First-principles data

r²SCAN+rVV10 gives Ge2 S6 Si1 in #68 a volume of 21.8 Å³ per atom.

r²SCAN+rVV10 predicts that Al1 Ba1 Sc1 Te4 in #82 has a shear modulus of 12 GPa and a Young's modulus of 30 GPa.

the RPA on formation and cohesion (on r²SCAN's orbitals) gives Ca1 Mg2 N2 in #164 a formation energy by the RPA of -0.95 eV per atom and a cohesive energy by the RPA of 3.72 eV per atom.

a learned potential, on a structure that the potential relaxed and DFT didn't predicts that La1 O4 Pt3 in #223 has a volume by a learned potential, on a structure that it relaxed and DFT didn't of 12.89 Å³ per atom, a formation energy by a learned potential, on a structure that it relaxed and DFT didn't of -1.330 eV per atom and an energy above rivals by a learned potential, on a structure that it relaxed and DFT didn't of 230 meV per atom.

r²SCAN gives Be4 Co1 Ni3 in #229 a formation energy of -0.43 eV per atom.

r²SCAN predicts that MnNi4Be2Ga in P4/mmm has a magnetic moment of 0.00 μB per atom.

r²SCAN+rVV10 gives Ge2 Sb2 Sn1 Te2 Zn3 in #119 a density of 5.62 g/cm³, an energy above competing phases of 45 meV/atom and a cohesive energy of 2.91 eV/atom.

r²SCAN predicts that Mn3 Mo1 N4 in #38 has a largest atomic moment of 3.70 μB, a magnetisation of 0.00 T, a size of the spin polarisation at Fermi level of 0.00 % and a lead of parallel spins over the best other order of -144 meV per magnetic atom.